Ag3SbSe2S2 (No. 5) was studied in r²SCAN+rVV10, where its net moment equals 0.0 μB/atom.
Ce2Ni5Ga5 (Pmmm) was studied in r²SCAN (remark: the magnetic order is undecided), where its net moment equals 0.0 μB/atom.
Within r²SCAN, Sr2ScRuO6 (P-1) is found to have a net moment of 0.0 μB/atom.
CuMg2InSe4 (No. 121) was studied in r²SCAN+rVV10, where its net moment equals 0.0 μB/atom.
monoclinic sodium yttrium chloride (No. 14) was studied in r²SCAN+rVV10, where its net moment equals 0.0 μB/atom.
Within r²SCAN, La5Ir19P12 (P-62m) is found to have a net moment of 0.0 μB/atom.
Ruddlesden-Popper Sr2ZrO4 was studied in r²SCAN+rVV10, where its net moment equals 0.0 μB/atom.
MgAl2O4 spinel (Fd-3m) was studied in SCAN, where its net moment equals 0.0 μB/atom.
Within r²SCAN, SrY2Te4 (No. 10) is found to have a net moment of 0.0 μB/atom.
V4Mo3Al (P4/mmm) was studied in r²SCAN, where its net moment equals 0.0 μB/atom.
Within r²SCAN, La2CoH6 (No. 225) is found to have a net moment of 0.0 μB/atom.
Within r²SCAN+U, Rb2Mn3O4 (No. 15) is found to have a net moment of 0.0 μB/atom.
Within r²SCAN, Th4Ni2C5 (No. 10) is found to have a net moment of 0.0 μB/atom.
Y4InN3 (No. 194) was studied in r²SCAN, where its net moment equals 0.0 μB/atom.
Within r²SCAN+U, cobalt blue (CoAl2O4) is found to have a net moment of 0.0 μB/atom.
CoTeO3 (cobalt tellurite) (No. 62) was studied in r²SCAN, where its net moment equals 0.0 μB/atom.
Within r²SCAN, Mn4CoNi3Ge4 (Pm) (remark: the magnetic order is undecided) is found to have a net moment of 0.0 μB/atom.
Ti3SnO8 (No. 3) was studied in r²SCAN+U+rVV10, where its net moment equals 0.0 μB/atom.
Within r²SCAN, ZnSc2O4 spinel is found to have a net moment of 0.0 μB/atom.
Within r²SCAN+rVV10, Ag3SbTe3 (No. 148) is found to have a net moment of 0.0 μB/atom.
DyPdSb (No. 186) was studied in r²SCAN (remark: 4f moments left out), where its net moment equals 0.0 μB/atom.
Within r²SCAN, ZrNb2C3 (Immm) is found to have a net moment of 0.0 μB/atom.
beta-magnesium pyrophosphate (No. 12) was studied in r²SCAN, where its net moment equals 0.0 μB/atom.
Within r²SCAN, ThFeAl (No. 74) is found to have a net moment of 0.0 μB/atom.